When the etch step *RuO3 + *Cl → RuO3Cl(g) (the Ru is an adatom, and takes Cl from the terrace) on (101̄0) surface of ruthenium carrying 1.1 Cl per nm² on the terrace (0.92 nm² slab cell) is calculated with r2SCAN+rVV10 (remark: not checked against measurements; its electronic state is in doubt; r2SCAN+rVV10's magnetism here may be an artefact), the reaction energy (to the adsorbed products, before desorption) is 0.08 eV. When an In atom (bonded to 5 O; 3.90 Å from the defect) at interstitial H (charge -1; as H on metal; nearest metals Zn at 1.7 Å, In at 2.0 Å, Zn at 2.5 Å, In at 3.1 Å and In at 3.3 Å) in a-InZnO (In:Zn = 2:1) is calculated with LAK on r2SCAN geometries (remark: such values missed their lab check, which had only other elements; a learned potential made the glass; usually not the lowest form at this charge; includes a lasting rearrangement of the glass), the quadrupole coupling C_Q of ¹¹⁵In is 188 MHz. When the band of the Zr-O stretch of OH bonded to Zr (one mode per cell) at the reacting site after the step O-HfCl3* + H2O → O-HfCl2(OH)* + HCl (earlier: HfCl4 binds at O-H and loses Cl as HCl) on hydroxylated monoclinic ZrO2(-111), with 4.5 bridging OH per nm² (1.3 nm² cell) is calculated with PBEsol (remark: not checked against measurements; the product may have lower forms; less sure, as it couples to atoms that were held), the infrared intensity (per cell, field normal to the surface) is 26 km/mol. When an isolated [0001] wire in vacuum, 0.44 nm in diameter, of trigonal Pd₂Al₃ (P3̄m1) (5 atoms per unit cell, composition Al₃Pd₂, T = 300 K, transport along the wire axis) is calculated with PBEsol + non-self-consistent spin-orbit coupling on rescaled r2SCAN geometries (remark: not checked against measurements; very sensitive to the Fermi level), the ballistic conductance (Fermi level shifted by -0.2 eV) is 1.73 G₀, the ballistic conductance (Fermi level shifted by -0.1 eV) is 1.06 G₀, the ballistic conductance (Fermi level shifted by +0.1 eV) is 1.90 G₀ and the ballistic conductance (Fermi level shifted by +0.2 eV) is 1.85 G₀. We ran DD-r2SCAN on Y on Hf's site next to a vacancy of O in monoclinic HfO2 (P21/c) (in its lowest form at each charge) (remark: not checked against measurements) and found that its relaxation volume (charge 0) is 4.6 Å³. When the reaction O-Mg(C5H5)* + O3 → O-Mg(C5H5O3)* (oxidant's insertion; following O-H* + MgCp2 → O-Mg(C5H5)* + CpH; the grafted Mg is bonded to one O and one OH of the surface) on α-cristobalite SiO2(101) with 4.9 single silanols per nm² (1.63 nm² cell) is calculated with r2SCAN+rVV10 (remark: not checked against measurements), the adsorption energy before reaction (negative if bound) is -0.29 eV and the reaction energy (from the separated reactants to the product, at the best site found) is -1.50 eV. When the wet-etch step in which aqueous H₃O⁺ breaks the Si-Cl bond of Si(SiH₃)₃-Cl (a model cluster for silicon previously etched with a halogen) by acid hydrolysis (no further explicit waters, etchant at 1 mol/L, direct path with no adduct) is calculated with r2SCAN-D4/SMD//B3LYP-D4 (remark: this method missed its lab check; with so few waters the separated reactants lie too high, so the etchant seems too reactive), the Gibbs energy of the reactant complex relative to the separated reactants (25 °C) is 29.7 kJ/mol, the Gibbs energy of the transition state relative to the separated reactants (Si-O forms, Si-Cl breaks and H transfer, 25 °C) is 184.7 kJ/mol and the Gibbs energy of the product complex relative to the separated reactants (25 °C) is 72.0 kJ/mol. When the aqueous cleavage of the Si-C bond of SiH-CH2 at a corner of the cage Si4(CH2)6, whose other corners bear H (a cluster model of SiC) by acid hydrolysis with H3O⁺ (3 extra explicit H2O, [etchant] = 1 M, dissociative mechanism) is calculated with PBE0-D3(BJ)/SMD//B3LYP-D4 (remark: this method missed its lab check; in ωB97M-V/SMD it lies below a neighboring minimum, so is no barrier from that side; probably too high, as the hydronium must stay beside the bond), the Gibbs energy of the second transition state relative to the separated reactants (Si-C breaks, 25 °C) is 165.6 kJ/mol. When Al/Al(111), single adatom at a B-type step with alternating Al and Ni edge atoms is calculated with transition-state theory on PBEsol with r2SCAN+rVV10's prefactor (remark: the same calculation in r2SCAN+rVV10 missed its lab check on barriers; a lower route may have been missed; the adatom is metastable, as it's lower once it enters or rearranges the surface; the clean slab's structure differs between functionals; the added element's arrangement is assumed), the rate per path of hopping along the step's foot (25 °C) is 0.51 s⁻¹, the rate per path of hopping along the step's foot (100 °C) is 200 s⁻¹, the rate per path of hopping along the step's foot (250 °C) is 190000 s⁻¹ and the rate per path of hopping along the step's foot (400 °C) is 8.2e+06 s⁻¹. We ran rev-vdW-DF2 on a cluster of 5 Mo atoms on the bare monoclinic WO₃(001) surface (adsorption only, no surface reaction) (remark: the same calculation in r2SCAN+rVV10 missed its lab check; the flat form isn't level) and found that its energy of the heaped or upright form less the flat-lying form is -1.08 eV. When Y at the coincidence interface of Cu(111) with β-Si3N4(0001) (one solute atom per 0.50 nm², matched at 9:1 surface cells, rotated by 0°, Si3N4 strained by -0.3% and -0.3%) is calculated with PBEsol (remark: not checked against measurements; an idealized interface, with no sites tried inside the Si3N4), the segregation energy from a substitutional site in bulk Cu (negative if bound) (most stable site) is -2.12 eV. When the gas-phase formation of W(NH₂)₂F₄ and HF from W(NH₂)F₅ and NH₃ by protonolysis is calculated with PW6B95-D3(BJ)//ωB97X-D3(BJ) (remark: the same calculation in ωB97M-V missed its lab check on transition metals' reaction enthalpies), the reaction enthalpy at 298 K is 38.5 kJ/mol.